Simulation summary

When interstitial Ag in m-HfO2 (charge +2, spin 1/2, about Ci symmetry, nucleus: Ag with 4 O at 2.07 Å and 2 Hf at 2.59 Å, part of the defect and with the most spin) is calculated with HSE (remark: transition-metal guests' couplings missed their lab check; the orbital term is left out, and may be large), the axial ¹⁰⁷Ag hyperfine coupling b (A∥ = a + 2b) is 29.8 MHz.
When Ag on Zn's site next to a vacancy of O in wurtzite ZnO (P63mc) (charge 0, spin 1/2, about Cs symmetry, nucleus: Ag with 3 O at 2.33 to 2.34 Å, part of the defect and with the most spin) is calculated with DD-PBE0 on HSE06 geometries (remark: transition-metal guests' couplings missed their lab check; this charge is never the stable one), the axial ¹⁰⁷Ag hyperfine coupling b (A∥ = a + 2b) is -12.0 MHz.